Computed values

When orthorhombic Ba4Al4P4ON (Cmmm, orthorhombic) is calculated with r²SCAN, the energy of formation is -1.13 eV per atom. When hexagonal ScCuGe (P-62m, hexagonal) is calculated with r²SCAN+SOC (remark: doubtful: it includes the strain energy of another functional's geometry), the energy of formation is -0.72 eV per atom. We ran PET-MAD-S 1.6 (machine-learned potential) on tetragonal Pd7AlGe2 (I4/mmm, tetragonal) and found that its energy of formation is -0.58 eV per atom. We ran MACE-MPA-0 (machine-learned potential) on monoclinic CdNb2O6 (C2/m, monoclinic) and found that its energy of formation is -2.44 eV per atom. When orthorhombic Ga2In4AsSb5 (Pmm2, orthorhombic) is calculated with PBEsol, the energy of formation is -0.10 eV per atom. We ran MACE-MPA-0 (machine-learned potential) on tetragonal NiCu2Al (I4/mmm, tetragonal) and found that its energy of formation is -0.28 eV per atom. We ran PBEsol on orthorhombic TiRuSi (Pnma, orthorhombic) and found that its energy of formation is -0.85 eV per atom. We ran r²SCAN on LiInSi2O6 (C2/c) and found that its energy of formation is -2.69 eV per atom.